Simulation summary

Crystal  System  Method  Remark  Result
bare Ru(0001) slab  RuO4 adsorbed on a full inhibitor layer of ethanol (bound by EtOH → C2H5O* + ½ H2; 5.7 per nm²), 1.57 nm² cell  transition-state theory on r²SCAN+rVV10  not checked against measurements; the adsorbed precursor is ionized, so this holds only at about one per cell; with estimated vibrations  log10 of the frequency factor for molecular desorption in s⁻¹ at 250 °C 15.4
methylated amorphous SiO2 (a model of SiOCH), with 2.8 Si-CH3 and 1.4 OH per nm², carrying the product of O-H* + Ru(dmbd)(CO)3 → O-Ru(CO)3(dmbd·H)*  H2 adsorbed, 1.45 nm² cell  transition-state theory on r²SCAN+rVV10  not checked against measurements; one patch of a glass that a learned potential made; the slab may have a lower form  log10 of the frequency factor for molecular desorption in s⁻¹ at 250 °C 12.6; log10 k_des (k_des in s⁻¹) for desorption of the intact molecule at 150 °C 12.8; log10 k_des (k_des in s⁻¹) for desorption of the intact molecule at 250 °C 12.8; log10 k_des (k_des in s⁻¹) for desorption of the intact molecule at 350 °C 12.7; log10 k_des (k_des in s⁻¹) for desorption of the intact molecule at 450 °C 12.7
β-Si3N4(0001) with 6.0 OH and 6.0 NH per nm², carrying the product of Ru(dmbd)(CO)3 → Ru(dmbd)(CO)2* + CO  H2 adsorbed, 1.50 nm² cell  transition-state theory on r²SCAN+rVV10  not checked against measurements; the slab has a lower form  log10 of the frequency factor for molecular desorption in s⁻¹ at 250 °C 12.7; log10 k_des (k_des in s⁻¹) for desorption of the intact molecule at 150 °C 12.9; log10 k_des (k_des in s⁻¹) for desorption of the intact molecule at 250 °C 12.9; log10 k_des (k_des in s⁻¹) for desorption of the intact molecule at 350 °C 12.9; log10 k_des (k_des in s⁻¹) for desorption of the intact molecule at 450 °C 12.8
amorphous HfO2 film surface with an areal OH density of 6.7/nm²  (cyclopentadienyl)tris(dimethylamido)hafnium adsorbed on a full inhibitor layer of CF3COOH (bound by CF3COOH + OH* → C2O2F3* + H2O; 4.2 per nm²), less one molecule per cell,, 1.19 nm² cell  transition-state theory on r²SCAN+rVV10  not checked against measurements; one patch of a glass that a learned potential made; with estimated vibrations  log10 of the frequency factor for molecular desorption in s⁻¹ at 250 °C 19.1
amorphous Ta2O5 film surface with an areal OH density of 4.7/nm²  H2 adsorbed on a full inhibitor layer of acetic acid (bound by AcOH + OH* → C2H3O2* + H2O; 3.9 per nm²), 1.27 nm² cell  transition-state theory on r²SCAN+rVV10  this method missed its lab check on layers' densities and losses; one patch of a glass that a learned potential made; the reference surface relaxed to a lower form; the slab has a lower form  log10 of the frequency factor for molecular desorption in s⁻¹ at 250 °C 12.8; log10 k_des (k_des in s⁻¹) for desorption of the intact molecule at 250 °C 13.0; log10 k_des (k_des in s⁻¹) for desorption of the intact molecule at 350 °C 12.9; log10 k_des (k_des in s⁻¹) for desorption of the intact molecule at 450 °C 12.9